r2SCAN meta-GGA predicts that Pd₈SnBi₂ (C2/m, no. 12) has an optical dielectric constant (real part, 633 nm) of -7.3 and an absorptive part ε_2 of the complex permittivity for 633 nm light of 20.

r2SCAN meta-GGA predicts that Ti8C4Bi (C2/m) has an optical dielectric constant (real part, 633 nm) of 2.4 and an absorptive part ε_2 of the complex permittivity for 633 nm light of 16.

r2SCAN meta-GGA gives Ce₂VWN₆ (P2₁/c, no. 14) an optical dielectric constant (real part, 633 nm) of 8.3 and an absorptive part ε_2 of the complex permittivity for 633 nm light of 18.

r2SCAN meta-GGA gives Pd₃Ga₂ (R3̄m, no. 166) an optical dielectric constant (real part, 633 nm) of -9.2 and an absorptive part ε_2 of the complex permittivity for 633 nm light of 13.

r2SCAN meta-GGA gives Zn7Ga3 (C2/m) an optical dielectric constant (real part, 633 nm) of -19 and an absorptive part ε_2 of the complex permittivity for 633 nm light of 41.

r2SCAN meta-GGA gives Sr₂RhPdAl₆ (R3̄m, no. 166) an optical dielectric constant (real part, 633 nm) of 2.3 and an absorptive part ε_2 of the complex permittivity for 633 nm light of 20.

r2SCAN meta-GGA gives Ca₂NiPtSn₄ (Amm2, no. 38) an optical dielectric constant (real part, 633 nm) of 1.5 and an absorptive part ε_2 of the complex permittivity for 633 nm light of 20.

r2SCAN meta-GGA predicts that V₂NiRh (P4/mmm, no. 123) has an optical dielectric constant (real part, 633 nm) of -8.5 and an absorptive part ε_2 of the complex permittivity for 633 nm light of 38.

r2SCAN meta-GGA predicts that YIrGa₆ (P4/mmm, no. 123) has an optical dielectric constant (real part, 633 nm) of -1.0 and an absorptive part ε_2 of the complex permittivity for 633 nm light of 25.

r2SCAN meta-GGA predicts that SrAu₂In (R3̄m, no. 166) has an optical dielectric constant (real part, 633 nm) of -9.3 and an absorptive part ε_2 of the complex permittivity for 633 nm light of 7.0.

r2SCAN meta-GGA predicts that Fr₂K(CO₃)₂ (C2/m, no. 12) has an optical dielectric constant (real part, 633 nm) of 1.5 and an absorptive part ε_2 of the complex permittivity for 633 nm light of 1.0.

r2SCAN meta-GGA gives HfIrGa (Pnma, no. 62) an optical dielectric constant (real part, 633 nm) of 2.3 and an absorptive part ε_2 of the complex permittivity for 633 nm light of 16.

r2SCAN meta-GGA gives BaMg₁₀Ag₂ (Fmmm, no. 69) an optical dielectric constant (real part, 633 nm) of -21 and an absorptive part ε_2 of the complex permittivity for 633 nm light of 15.

r2SCAN meta-GGA gives Ta₂FeCo₃ (R3̄m, no. 166) an optical dielectric constant (real part, 633 nm) of -0.86 and an absorptive part ε_2 of the complex permittivity for 633 nm light of 29.

r2SCAN meta-GGA predicts that Sc₂MgAg₆ (C2/m, no. 12) has an optical dielectric constant (real part, 633 nm) of -2.1 and an absorptive part ε_2 of the complex permittivity for 633 nm light of 15.

r2SCAN meta-GGA gives LiYbS2 (R-3m) an optical dielectric constant (real part, 633 nm) of 4.0 and an absorptive part ε_2 of the complex permittivity for 633 nm light of 1.3.

r2SCAN meta-GGA predicts that ordered Hf₀.₂₅Ti₀.₇₅Ru (Pmmm, no. 47) has an optical dielectric constant (real part, 633 nm) of 21 and an absorptive part ε_2 of the complex permittivity for 633 nm light of 36.

r2SCAN meta-GGA predicts that Ba₂CaPtO₆ (Fm3̄m, no. 225) has an optical dielectric constant (real part, 633 nm) of 0.62 and an absorptive part ε_2 of the complex permittivity for 633 nm light of 2.3.

r2SCAN meta-GGA predicts that HoFeSi (P4/nmm, no. 129) has an optical dielectric constant (real part, 633 nm) of 1.3 and an absorptive part ε_2 of the complex permittivity for 633 nm light of 14.

r2SCAN meta-GGA gives Y₂ScAuC (P4/mmm, no. 123) an optical dielectric constant (real part, 633 nm) of 1.4 and an absorptive part ε_2 of the complex permittivity for 633 nm light of 13.

r2SCAN meta-GGA gives Sr2Ni4Ga3Sn (P-4m2) an optical dielectric constant (real part, 633 nm) of -9.0 and an absorptive part ε_2 of the complex permittivity for 633 nm light of 13.

r2SCAN meta-GGA predicts that ScPd₃In₂ (P3̄m1, no. 164) has an optical dielectric constant (real part, 633 nm) of -2.6 and an absorptive part ε_2 of the complex permittivity for 633 nm light of 9.4.

r2SCAN meta-GGA gives LaZn₁₂ (I4/mmm, no. 139) an optical dielectric constant (real part, 633 nm) of -12 and an absorptive part ε_2 of the complex permittivity for 633 nm light of 45.

r2SCAN meta-GGA gives Ti5C4O (R-3m) an optical dielectric constant (real part, 633 nm) of 10 and an absorptive part ε_2 of the complex permittivity for 633 nm light of 9.9.

r2SCAN meta-GGA gives Y₂PdCu₃ (Fmmm, no. 69) an optical dielectric constant (real part, 633 nm) of -8.6 and an absorptive part ε_2 of the complex permittivity for 633 nm light of 8.7.

r2SCAN meta-GGA predicts that BaCaIn2Sn2 (P-3m1) has an optical dielectric constant (real part, 633 nm) of 8.4 and an absorptive part ε_2 of the complex permittivity for 633 nm light of 14.

r2SCAN meta-GGA predicts that LaRhCu (P-6m2) has an optical dielectric constant (real part, 633 nm) of 3.3 and an absorptive part ε_2 of the complex permittivity for 633 nm light of 27.

r2SCAN meta-GGA predicts that Mg₂In (Immm, no. 71) has an optical dielectric constant (real part, 633 nm) of -38 and an absorptive part ε_2 of the complex permittivity for 633 nm light of 27.

r2SCAN meta-GGA gives In₄Ga₂Bi (Cmmm, no. 65) an optical dielectric constant (real part, 633 nm) of -34 and an absorptive part ε_2 of the complex permittivity for 633 nm light of 33.

r2SCAN meta-GGA predicts that MoFe₂B₄ (Immm, no. 71) has an optical dielectric constant (real part, 633 nm) of 6.7 and an absorptive part ε_2 of the complex permittivity for 633 nm light of 25.

r2SCAN meta-GGA gives CaAg₃Zn₂ (Cmcm, no. 63) an optical dielectric constant (real part, 633 nm) of -15 and an absorptive part ε_2 of the complex permittivity for 633 nm light of 15.

r2SCAN+rVV10 gives Rb2HgPtBr6 (Fm-3m) an optical dielectric constant (real part, 633 nm) of -2.0 and an absorptive part ε_2 of the complex permittivity for 633 nm light of 2.0.